DFT results

We ran r2SCAN+rVV10 on monoclinic MoSbOF$_9$ (#14) and found that its Mo-site V$_{zz}$ is -11.9 ×10²¹ V/m², its asymmetry parameter η of the Mo EFG tensor is 0.95, its modulus of the molybdenum nuclear quadrupole coupling e²Qq/h is 6.35 MHz, its frequency of the uppermost Mo NQR line is 1.69 MHz, its Sb-site V$_{zz}$ is 21.9 ×10²¹ V/m² and its asymmetry parameter η of the Sb EFG tensor is 0.03.
When NiGa2O4 (Imma) is calculated with r2SCAN+U, the Ni-site V$_{zz}$ is 1.49 ×10²¹ V/m², the asymmetry parameter η of the Ni EFG tensor is 0.06, the modulus of the nickel nuclear quadrupole coupling e²Qq/h is 5.85 MHz and the frequency of the uppermost Ni NQR line is 2.93 MHz.
When Sc2Fe3Ga (R-3m) is calculated with r2SCAN meta-GGA, the Ga-site V$_{zz}$ is -3.79 ×10²¹ V/m², the asymmetry parameter η of the Ga EFG tensor is 0.00, the modulus of the gallium nuclear quadrupole coupling e²Qq/h is 15.7 MHz and the frequency of the uppermost Ga NQR line is 7.84 MHz.
We ran r2SCAN meta-GGA on tetragonal Y$_2$ScAlO (#123) and found that its Y-site V$_{zz}$ is -1.95 ×10²¹ V/m², its asymmetry parameter η of the Y EFG tensor is 0.27, its Sc-site V$_{zz}$ is -4.66 ×10²¹ V/m², its asymmetry parameter η of the Sc EFG tensor is 0.00, its modulus of the scandium nuclear quadrupole coupling e²Qq/h is 24.8 MHz and its frequency of the uppermost Sc NQR line is 5.31 MHz.